First-principles data

| formula | space group | system | theory | remark | result |
|---|---|---|---|---|---|
| CrV2WN4 | P3m1 | P3m1 order with 14% unlike pairs | MS0 | doubtful: it includes the strain energy of another functional's geometry | heat of formation -0.69 eV per atom |
| orthorhombic SrCu2O3 | #59 | external pressure of 5 GPa | PBEsol | - | maximum first-shell bond length around strontium 2.572 angstrom; volumetric change -5.080 % |
| tetragonal WRu4 | #87 | - | HSE06 | - | calculated band gap Eg 0.00 eV |
| monoclinic double perovskite Sr2CrSbO6 | #12 | two-up, one-down spin sequence | PBEsol | - | net magnetic moment μ 0.10 Bohr magnetons per atom |
| cubic MgZrIrAl | #216 | - | PBEsol | - | heat of formation -0.65 eV per atom |
| monoclinic Ti2WAl2 | #12 | - | PET-OMat-S (machine-learned potential) | - | cell volume per atom 16.1 A^3/atom |
| tetragonal ScZrTaO6 | #102 | external pressure of 10 GPa | DD-RSH-CAM | - | calculated direct band gap 6.113 eV |
| tetragonal TiMo5Ge2 | #115 | external pressure of 4 GPa | r2SCAN | - | density of states within about 0.2 eV of the Fermi energy 0.439 states/eV per atom |